{"compound": "c-In2O3", "system": "Hf_In–Mg_In pair, charge +1, spin 1/2, on the In site with 6 O at a mean 2.18 Å and the In site with 6 O at a mean 2.19 Å, about C1 symmetry, nucleus: In with 5 O at 2.09 to 2.19 Å, 2.58 Å from the atom with the most spin", "method": "DFT-HSE06", "¹¹⁵In nuclear quadrupole coupling constant [MHz]": 148, "quadrupole asymmetry parameter": 0.57, "net spin within the atom's Voronoi cell [electrons]": -0.005, "s-orbital spin population in the atom's PAW sphere [electrons]": -0.009, "l = 1 component of the spin population in the atom's PAW sphere [electrons]": -0.008, "atomic d spin population ρ_d (PAW sphere) [electrons]": 0.007}